{"compound": "interstitial F in a-InGaZnO4 cooled at a rate of 3 K ps⁻¹", "system": "at a site where it rests at charge -1 as a fluoride ion, with F bonded to Zn at 2.04 Å, In at 2.23 Å, Zn at 2.30 Å, In at 2.43 Å, Fermi level at the conduction band minimum, against ½F2", "method": "HSE06 (relaxed in HSE06)", "remark": "a learned potential made the glass; not checked against measurements; one site in one model; includes a lasting rearrangement of the glass", "defect formation energy, q = -1 [eV]": -3.15}
{"compound": "H adatom on Ru(10-15) precovered with 11.8 B atoms per nm²", "system": "lateral cell area: 1.35 nm²", "method": "RPBE//rev-vdW-DF2", "remark": "the same calculation in rev-vdW-DF2 missed its lab check on clean surfaces", "energy of formation from H2(g) [eV]": -0.45, "E_ads − E_ads(clean surface), positive if weaker [eV]": 0.08}
{"compound": "cyclic CCHCHCH(O)CHCH adsorbed on the Ir(100) surface", "method": "RPBE//rev-vdW-DF2", "remark": "the same calculation in rev-vdW-DF2 missed its lab check", "E_f [H2O(g)/CH4(g)/H2(g) reference] [eV]": 8.00}
{"compound": "cyclo[CH(O)CHCHCHCHCH] adsorbed on Rh(100)", "method": "r²SCAN+rVV10//rev-vdW-DF2", "remark": "the same calculation in rev-vdW-DF2 missed its lab check", "E_f [H2O(g)/CH4(g)/H2(g) reference] [eV]": 5.33}
{"compound": "interstitial hydrogen near the interface between amorphous SiO2 and monolayer MoS2", "system": "0.4 Å into the monolayer MoS2 from interface 1, bonded to 1 O at charge +1, bonded to 1 S at charge -1, Fermi level at the VBM of monolayer MoS2, against H2 molecules", "method": "HSE06+D3(BJ)", "remark": "one site in one model; not checked against measurements", "formation energy (q = 0) [eV]": 1.43, "formation energy (q = -1) [eV]": 3.31}
{"compound": "atomic H adsorbed on Ru/Si-terminated CsCl-type RuSi(110) precovered with 3.1 PF3 per nm²", "system": "0.97 nm² cell", "method": "RPBE//rev-vdW-DF2", "remark": "the same calculation in rev-vdW-DF2 missed its lab check on clean surfaces", "energy of formation from H2(g) [eV]": -0.02, "E_ads − E_ads(clean surface), positive if weaker [eV]": 0.07}
{"compound": "Si-terminated HfSi(210) (lattice constants b < c < a) with adsorbed SiF2N(CH3)2", "method": "rev-vdW-DF2", "remark": "this method missed its lab check", "formation energy with gas-phase CH4, NH3, SiH4, HF and H2 molecules as reference [eV]": -2.63}
{"compound": "H_ad on the Si-terminated TaSi2(10-12) slab already carrying 5.2 Cl adatoms per nm²", "system": "lateral cell area: 1.53 nm²", "method": "optB88-vdW//rev-vdW-DF2", "remark": "the same calculation in rev-vdW-DF2 missed its lab check on clean surfaces", "energy of formation from H2(g) [eV]": -0.27, "E_ads − E_ads(clean surface), positive if weaker [eV]": 0.06}
{"compound": "nitrogen vacancy near the Al2SiO5/GaN(0001) interface", "system": "1.5 Å into the GaN from interface 1, the Ga face, (0001), of GaN against Al2SiO5, at a site bonded to 4 Ga, Fermi level at the VBM of GaN, against N2 molecules", "method": "HISS", "remark": "one site in one model; not checked against measurements", "formation energy (q = 0) [eV]": 4.50, "formation energy (q = -1) [eV]": 7.76, "formation energy (q = -3) [eV]": 17.62}
{"compound": "In on Al's site near the interface of Al2O3 on As-terminated In0.5Ga0.5As(001)", "system": "0.4 Å into the amorphous Al2O3 from interface 1, the upper As-terminated (001) face of In0.5Ga0.5As against Al2O3, at a site bonded to 4 O, Fermi level at the VBM of In0.5Ga0.5As, against tetragonal In and fcc Al", "method": "HSE06", "remark": "one site in one model; includes a wider rearrangement of the stack; not converged with the cell's size; a hybrid's energy for a metal is a doubtful reference; not checked against measurements", "formation energy (q = -1) [eV]": 4.27, "formation energy (q = -2) [eV]": 4.40}
{"compound": "SiHCl2 adsorbed on Co/Si-terminated CoSi(100) precovered with 3.2 Me-amd per nm²", "system": "1.56 nm² cell, Me-amd: N,N'-dimethylacetamidinate", "method": "optB88-vdW//rev-vdW-DF2", "remark": "the same calculation in rev-vdW-DF2 missed its lab check on clean surfaces; the layer has a lower arrangement that the search missed", "E_f [HCl(g)/SiH4(g)/H2(g) reference] [eV]": -2.29}
{"compound": "fluorine incorporated in place of oxygen in an amorphous oxide of In, Ga and Zn in the atomic ratio 2:1:2", "system": "for EF at the conduction band minimum and ½F2 and ½O2 reservoirs, at the oxygen site formerly bound to zinc at 2.00 and 2.10 Å and indium at 2.15 and 2.18 Å", "method": "r2SCAN", "remark": "a learned potential made the glass; not checked against measurements; one site in one model; in a larger cell the conduction band may take its electrons; includes a lasting rearrangement of the glass", "defect formation energy, q = -1 [eV]": 1.97}
{"compound": "SiHCl2 adsorbate on a tetragonal MoSi2(112) slab with Si termination and a pre-existing Cl adlayer of 8.1 atoms nm⁻²", "system": "lateral cell area: 1.24 nm²", "method": "RPBE//rev-vdW-DF2", "remark": "the same calculation in rev-vdW-DF2 missed its lab check on clean surfaces; the surface itself rearranges; the layer rearranges into a lower form than its reference; the layer has a lower arrangement that the search missed; may include a further rebuilding of the surface", "E_f [HCl(g)/SiH4(g)/H2(g) reference] [eV]": 0.58}
{"compound": "SiCl adsorbed on Si-terminated Mo3Si(110) precovered with 4.4 Cl per nm²", "system": "1.35 nm² cell", "method": "RPBE//rev-vdW-DF2", "remark": "the same calculation in rev-vdW-DF2 missed its lab check on clean surfaces", "E_f [SiH4(g)/HCl(g)/H2(g) reference] [eV]": -1.17, "E_ads − E_ads(clean surface), positive if weaker [eV]": -0.08}
{"compound": "adsorbed cyclo[C(CHCH2)CCCHCH] on the Al-terminated NiAl(100) surface", "method": "r²SCAN+rVV10//rev-vdW-DF2", "remark": "the same calculation in rev-vdW-DF2 missed its lab check", "formation energy relative to CH4(g) and H2(g) [eV]": 7.32}
{"compound": "germanium vacancy close to the Ge(001)/GeO2 interface", "system": "4-fold Ge-coordinated site in Ge, 5.1 Å away from interface 1, EF = EV(Ge), μ from elemental Ge", "method": "HISS", "remark": "one site in one model; not converged with the cell's size; not checked against measurements", "formation energy (q = +1) [eV]": 3.65, "formation energy (q = 0) [eV]": 3.47, "formation energy (q = -1) [eV]": 3.84, "formation energy (q = -2) [eV]": 4.31, "formation energy (q = -3) [eV]": 5.29}
{"compound": "CH2NC surface species on C54-TiSi2(131) with Si and Ti in the outermost layer (axis lengths a < b < c)", "method": "optB88-vdW//rev-vdW-DF2", "remark": "the same calculation in rev-vdW-DF2 missed its lab check", "E_f [CH4(g)/NH3(g)/H2(g) reference] [eV]": 2.57}
{"compound": "SiH3SiH2SiH2 adsorbate on the Co/Si-terminated CoSi2(110) facet", "method": "RPBE//rev-vdW-DF2", "remark": "the same calculation in rev-vdW-DF2 missed its lab check; a bond is so stretched that an adsorbate may be little more than its pieces; some starts fell apart, so it may be short-lived", "formation energy relative to SiH4(g) and H2(g) [eV]": -0.77}
{"compound": "Al(C2H5)(EtCp) adsorbed on Al/Ru-terminated RuAl(110)", "method": "rev-vdW-DF2", "remark": "this method missed its lab check; an adsorbate's ring lies on the surface, and has nearly left its metal; some starts fell apart, so it may be short-lived", "ΔEf (vs. Al(s), CH4(g), H2(g)) [eV]": 5.39}
{"compound": "TaBr* on Al3Ta(110) (Al-terminated) with 17.9 Ta per nm² pre-adsorbed", "system": "lateral cell area: 1.4 nm²", "method": "rev-vdW-DF2", "remark": "this method missed its lab check on clean surfaces", "ΔEf (vs. Ta(s), HBr(g), H2(g)) [eV]": -2.54, "E_ads − E_ads(clean surface), positive if weaker [eV]": -2.31}
{"compound": "atomic Si adsorbed on Si-terminated tetragonal WSi2(112) precovered with 12.9 O per nm²", "system": "lateral cell area: 1.24 nm²", "method": "rev-vdW-DF2", "remark": "this method missed its lab check on clean surfaces; the surface itself rearranges; the layer rearranges into a higher form than its reference, and a lower one may exist; may include a further rebuilding of the surface", "formation energy relative to SiH4(g) and H2(g) [eV]": 0.79, "E_ads − E_ads(clean surface), positive if weaker [eV]": 0.95}
{"compound": "N dopant at the O site of amorphous Ga-Zn-O with cation ratio Ga:Zn = 5:1", "system": "O site, d(Ga–O) = 1.84, 1.86, 2.01 Å in the defect-free cell, EF = E_CBM, chemical potentials from ½N2 and ½O2", "method": "DD-PBE0", "remark": "a learned potential made the glass; not checked against measurements, and a related check on crystals missed; one site in one model; may include the glass's own relaxation", "defect formation energy, q = -1 [eV]": 2.84}
{"compound": "CC(O)CC(CF3)O adsorbed on Al/Cu-terminated θ-CuAl2(101)", "method": "RPBE//rev-vdW-DF2", "remark": "the same calculation in rev-vdW-DF2 missed its lab check", "ΔE_form (ref. CH4(g), H2O(g), HF(g), H2(g)) [eV]": 10.43}
{"compound": "SiH2Cl adsorbed on silicon-terminated IrSi(011) (lattice axes b < a < c) with a precoverage of 5.1 F per nm²", "system": "lateral cell area: 1.57 nm²", "method": "RPBE//rev-vdW-DF2", "remark": "the same calculation in rev-vdW-DF2 missed its lab check on clean surfaces", "E_f [SiH4(g)/HCl(g)/H2(g) reference] [eV]": -0.96, "E_ads − E_ads(clean surface), positive if weaker [eV]": 0.69}
{"compound": "Al vacancy near the interface of pseudomorphic Al0.25Ga0.75N on GaN(0001)", "system": "1.6 Å into the Al0.25Ga0.75N from interface 1, the Ga face, (0001), of GaN against Al0.25Ga0.75N, at a site bonded to 4 N, Fermi level at the VBM of GaN, against fcc Al", "method": "HSE06", "remark": "one site in one model; a hybrid's energy for a metal is a doubtful reference; not checked against measurements", "formation energy (q = 0) [eV]": 9.70, "formation energy (q = -1) [eV]": 11.13, "formation energy (q = -2) [eV]": 12.92, "formation energy (q = -3) [eV]": 15.04}
{"compound": "interstitial nitrogen near the interface of SiO2 on Si3N4", "system": "interface 1, depth 5.9 Å (a-Si3N4), coordinated by 3 Si at charge +1 and by 3 Si at charge -1, EF = a-Si3N4 VBM, N2 reference molecules", "method": "HSE06", "remark": "one site in one model; the defect moves or rebonds away from this site; not checked against measurements", "formation energy (q = +1) [eV]": 0.87}
{"compound": "AlH on the (001) face of Al/Cu-terminated η2-CuAl in the b < c < a setting", "method": "r²SCAN+rVV10//rev-vdW-DF2", "remark": "the same calculation in rev-vdW-DF2 missed its lab check", "formation energy using bulk aluminum and the gas-phase H2 molecule as references [eV]": -0.11}
{"compound": "interstitial hydrogen near the interface between amorphous ZrO2 and the underlying amorphous Al2O3", "system": "1.6 Å from interface 2 in a-ZrO2, bonded to 1 O for q = +1 and to 2 Zr for q = -1, EF at the VBM of a-ZrO2, relative to H2 molecules", "method": "HSE06", "remark": "one site in one model; its depth differs with its charge; not checked against measurements", "formation energy (q = +1) [eV]": -2.96, "formation energy (q = -1) [eV]": 4.16}
{"compound": "Zr(CH3O)(MeCp) adsorbed on Si-terminated ZrSi2(021) (axes c < a < b)", "method": "RPBE//rev-vdW-DF2", "remark": "the same calculation in rev-vdW-DF2 missed its lab check", "ΔE_form (ref. Zr(s), CH4(g), H2O(g), H2(g)) [eV]": 5.33}
{"compound": "an O vacancy near the interface of amorphous Y2O3 on amorphous SiO2", "system": "5.6 Å into the amorphous SiO2 from interface 1, at a site bonded to 2 Si, Fermi level at the VBM of amorphous Y2O3, against O2 molecules", "method": "HSE06", "remark": "one site in one model; includes a wider rearrangement of the stack; an unsure charge correction; not checked against measurements", "formation energy (q = +2) [eV]": 1.76}
{"compound": "O_i near SiO2/4H-SiC on the polar (0001) and (0001̄) faces (model 3)", "system": "0.3 Å into the 4H-SiC from interface 1, the Si face, (0001), of 4H-SiC against SiO2, bonded to 2 Si at charge 0, bonded to 2 Si at charge -2, Fermi level at the VBM of 4H-SiC, against O2 molecules", "method": "HSE06", "remark": "one site in one model; the defect moves or rebonds away from this site; not checked against measurements", "formation energy (q = 0) [eV]": 1.00}
{"compound": "H at an interstitial site in amorphous In-Al-Zn oxide (In:Al:Zn = 3:1:2 at. ratio)", "system": "6-site average, 2 In and 1 Zn neighboring the hydroxyl O, EF = EC, ½H2 reference", "method": "HSE06", "remark": "a learned potential made the glass; not checked against measurements", "defect formation energy, q = +1 [eV]": -0.71}